DFT results

InZnY2 (space group P4/mmm, no. 123) by HSE06 => lowest optical phonon at the zone centre (negative if imaginary) 103.3 cm⁻¹
Pb2HgBeAs4 (space group I-42m, no. 121) by PBEsol => lowest optical phonon at the zone centre (negative if imaginary) 35.13 cm⁻¹
SnCa8GeP2 (space group I4/mmm, no. 139), at 1 GPa by HSE06 => lowest optical phonon at the zone centre (negative if imaginary) 75.80 cm⁻¹
MgNa2BrClI2 (space group Immm, no. 71) by PET-MAD-S 1.6+D3(BJ) (machine-learned potential) => lowest optical phonon at the zone centre (negative if imaginary) -59.22 cm⁻¹
Al2PtRu (space group P4/mmm, no. 123) by PBEsol => lowest optical phonon at the zone centre (negative if imaginary) 134.6 cm⁻¹, resistivity from phonons at 300 K (in the basal plane) 2.952 μΩ cm, resistivity from phonons at 300 K (along c) 4.075 μΩ cm, electron-phonon coupling constant λ 0.079, electrons' mean free path at 300 K 70.28 nm
NiAs-type ScTe (space group P6_3/mmc, no. 194) by PET-MAD-S 1.6 (machine-learned potential) => lowest optical phonon at the zone centre (negative if imaginary) 119.4 cm⁻¹
In2TeSeH2 (space group P-6m2, no. 187) by PET-OMat-S (machine-learned potential) => lowest optical phonon at the zone centre (negative if imaginary) 31.35 cm⁻¹
Ag2Cu2TiS4 (space group I-42m) by r²SCAN => lowest optical phonon at the zone centre (negative if imaginary) 47.00 cm⁻¹
GaAlN2 (space group P4/mmm), at 12 GPa by PBEsol => lowest optical phonon at the zone centre (negative if imaginary) 237.6 cm⁻¹
MoAs2 (space group P6_3/mmc, no. 194), in the unit cell of CrAs2 by HSE12s => lowest optical phonon at the zone centre (negative if imaginary) 50.67 cm⁻¹
CdGe4Te5 (space group I4/mmm, no. 139) by PBEsol => lowest optical phonon at the zone centre (negative if imaginary) -69.80 cm⁻¹
NiSiO3 (space group R-3, no. 148), -2.25% [0001] uniaxial strain by PBEsol => lowest optical phonon at the zone centre (negative if imaginary) 210.4 cm⁻¹
BiSr2H2 (space group I4/mmm, no. 139), in the unit cell of Sr2BiF2 by PBEsol => lowest optical phonon at the zone centre (negative if imaginary) 74.06 cm⁻¹
Sn3Cd3S2Se4 (space group P-3m1, no. 164) by PET-OMAD-S (machine-learned potential) => lowest optical phonon at the zone centre (negative if imaginary) 33.92 cm⁻¹
LaCu2Sn3 (space group P6/mmm), on the lattice of LaCu2Ga3 by PBEsol => lowest optical phonon at the zone centre (negative if imaginary) -85.20 cm⁻¹
SnGa2Mg4Ba (space group P4/mmm, no. 123) by PBEsol => lowest optical phonon at the zone centre (negative if imaginary) 77.28 cm⁻¹